* amorphous SiO$_{2}$ surface with 4.1 OH groups per nm², band of the scissor of SiH2 bonded to two O (one mode per cell) at the reacting site after the step O-H* + O-SiH3* → (O)2SiH2* + H2 (earlier: SiH3(NiPr2) binds at O-H and loses NiPr2 as HNiPr2), cell area 1.5 nm²: PBEsol (remark: such values missed their lab check in r2SCAN+rVV10; one small patch, and a learned potential made the glass; the product may have lower forms) ω$_{harm}$ 948 cm⁻¹
* clean Si(001)-2×1, band of the scissor of AsH2 bonded to Si (one mode per cell) at the reacting site after the step AsH3(g) → AsH2* + H* (at neighbouring atoms of two dimers in one row (bare Si and bare Ge)), 2.4 nm² cell: PBEsol (remark: the product may have lower forms) ω$_{harm}$ 923 cm⁻¹